TiNb5 [Cmmm] | HSE06 (remark: doubtful: it includes the strain energy of another functional's geometry) | ΔEf: 0.03 eV per atom
MgSc2SnO6, (10-10) slab, ca. 9 Å thick, in the ordered crystal's own setting, outermost Sc sites occupied by Ga | HSE06 | electron affinity: 4.58 eV
FrCuAs(010) surface [C2/m, monoclinic], film thickness 4.1 Å | r2SCAN | theoretical bandgap: 0.00 eV
MgPt5P [P4/mmm, tetragonal], Ag_Mg defect, on 1 of 4 sublattice sites | LDA | mean density of states in a window of roughly ±0.4 eV centred on EF: 0.517 states/eV per atom
Ta3Pt4(110) surface [I4/mmm, tetragonal], film thickness 7.1 Å | r2SCAN+SOC | workfunction: 4.84 eV
sodium carbodiimide (Na2CN2) [C2/m, monoclinic], (100) slab, film thickness 11.8 Å | rev-vdW-DF2 | theoretical bandgap: 2.05 eV
La8CuSn2 [P-1], (010) surface, 6.4 Å film | HSE03 | workfunction: 3.20 eV
Ti4Al(100) surface [Imma, orthorhombic], film thickness 8.8 Å | mBEEF (remark: doubtful: it includes the strain energy of another functional's geometry) | surface energy σ: 1.97 J m⁻²